First-principles data

r2SCAN gives an O atom (neighbours Ga at 1.83 Å (which has 4 O), Ga at 1.83 Å (4 O), In at 2.28 Å (6 O)) in low-density a-InGaZnO4 (ρ = 5.24 g/cm³) (no defects, quench #7) (remark: not checked against measurements; a learned potential made the glass) an initial-state O 1s core-level binding energy shift relative to the O average in the defect-free film of 0.05 eV.